Q: What does DFT (r2SCAN) give for BaAgPO4 (I-4)?
A: The CBM effective mass is 0.56 m₀.

Task: estimate the DFT (r2SCAN) result for monoclinic Cu4Al2InBS8 (C2) (under biaxial strain of +1% in the (001) plane).
Answer: CBM effective mass 0.24 m₀

Task: estimate the TASK result for monoclinic LaAlHfO5 (C2/c).
Answer: CBM effective mass 2.68 m₀

Q: What does DFT (r2SCAN) give for B1 aluminum nitride (-3% uniaxial deformation along [110])?
A: The CBM effective mass is 0.37 m₀.

Q: What does HSE06+D3 give for monoclinic C5H5NO3S (P21/c) (under 1.5 GPa pressure)?
A: The CBM effective mass is 1.86 m₀.

Q: What does DFT-PBEsol give for rock salt magnesium selenide (Fm-3m) (under 2 GPa pressure)?
A: The CBM effective mass is 0.29 m₀.

Q: What does DFT-PBEsol give for orthorhombic La2YBiO4Te2 (Amm2) (uniaxially strained by -3% along [010], zero transverse strain)?
A: The CBM effective mass is 0.97 m₀.

Q: What does DFT-PBEsol give for hexagonal ordered NaSe0.5S0.5 (P63mc)?
A: The CBM effective mass is 0.34 m₀.

Q: What does DFT-PBEsol give for tetragonal LiHg2AlSe4 (I-4)?
A: The CBM effective mass is 0.13 m₀.

Q: What does v2-sregTM give for orthorhombic V2MoO8 (Cmm2)?
A: The CBM effective mass is 1.01 m₀.

Q: What does DFT-PBEsol give for tetragonal NaLiBeGeSe4 (I-4) (uniaxially strained by +1% along [001], zero transverse strain)?
A: The CBM effective mass is 0.66 m₀.

Q: What does rev-vdW-DF2 give for monoclinic ScSb3Se4Te2 (Cm)?
A: The CBM effective mass is 0.27 m₀.

Task: estimate the mBEEF result for tetragonal aluminium sulfide (Al2S3) (I41md).
Answer: CBM effective mass 0.46 m₀

Task: estimate the SG4 result for trigonal BaSrAl4O8 (P-31m).
Answer: CBM effective mass 0.39 m₀

Task: estimate the DFT (LDA) result for trigonal MgZn3S3Te (P3m1).
Answer: CBM effective mass 0.15 m₀

Q: What does hybrid DFT (HSE06) give for orthorhombic ordered In0.125Al0.875As (Pmm2) (remark: doubtful)?
A: The CBM effective mass is 0.31 m₀.

Task: estimate the DFT-PBEsol result for Ba4BiI5 (Immm) (+3.38% shear strain between [010] and [001]).
Answer: CBM effective mass 0.39 m₀

Task: estimate the DFT-PBEsol result for orthorhombic PZO (PbZrO3) (Amm2) (+3% shear, axes [100] and [010]).
Answer: CBM effective mass 0.34 m₀

Q: What does DFT (r2SCAN) give for orthorhombic K2CdSiTe4 (Fmm2) (under biaxial strain of +1.5% in the (010) plane) (remark: doubtful)?
A: The CBM effective mass is 0.63 m₀.

Q: What does DFT-PBEsol give for tetragonal CsK2InBr4 (I4/mmm) (under 2 GPa pressure)?
A: The CBM effective mass is 0.41 m₀.

Task: estimate the MGGAC result for rhombohedral AcCd2BiO6 (R3) ((0001) biaxial strain, ε∥ = -3.6%, ε⊥ = 0).
Answer: CBM effective mass 0.32 m₀

Task: estimate the DFT (r2SCAN) result for cubic ordered Zr0.75Ti0.25O2 (P-43m) (under biaxial strain of +1.2% in the (001) plane) (remark: doubtful: two programs disagree under PBEsol).
Answer: CBM effective mass 2.16 m₀

Q: What does r2SCAN+D3(BJ)-ATM give for triclinic C10H6Te2 (P-1) (under 0.5 GPa pressure)?
A: The CBM effective mass is 1.55 m₀.

Task: estimate the hybrid DFT (HSE06) result for AgCuBi2O2Se2 (P-4m2).
Answer: CBM effective mass 0.20 m₀

Task: estimate the vdW-DF-cx result for trigonal Sr2MgH6 (P-3m1).
Answer: CBM effective mass 0.40 m₀

Task: estimate the DFT (r2SCAN) result for SrNiO3 (P63mc).
Answer: CBM effective mass 1.56 m₀

Q: What does DFT (r2SCAN) give for monoclinic SnGa4O7 (Pc)?
A: The CBM effective mass is 0.67 m₀.

Task: estimate the DFT (r2SCAN) result for C5RuSe5 (C2/c).
Answer: CBM effective mass 2.99 m₀

Task: estimate the DFT-PBEsol result for hexagonal BaAl2Ga2O7 (P63/m) (under 6 GPa pressure).
Answer: CBM effective mass 0.37 m₀

Q: What does rev-vdW-DF2 give for alpha-germanium selenide (Pnma) (+1.5% uniaxial deformation along [010])?
A: The CBM effective mass is 0.23 m₀.

Q: What does hybrid DFT (HSE06) give for Pb3Zn3S4Te2 (P3m1)?
A: The CBM effective mass is 0.98 m₀.

Q: What does r2SCAN+D3(BJ) give for monoclinic C8H7SbO2 (P21)?
A: The CBM effective mass is 2.02 m₀.